Simulation summary

With SevenNet-l3i5 (machine-learned potential), we obtain for Co₂NiGe₂ (#160) (uniaxial ε_[112̄0] = +1.6%, ε⊥ = 0) (remark: without LO-TO splitting) a highest-frequency Γ mode without LO–TO splitting of 260 cm^-1.
With DFT-PBEsol, we obtain for GaAlNAs (#115) a softest optical mode frequency at q = 0 (negative if unstable) of 70.51 cm^-1.